PBEsol run on MoTe2 (molybdenum telluride), free-standing 2D crystal, -1% in-plane biaxial strain finished: mean distance to the nearest neighbour = 2.695 Å, height between the outermost atoms = 3.632 Å, shortest distance from Te to its first shell of neighbours = 2.695 Å, longest distance from Te to its first shell of neighbours = 2.695 Å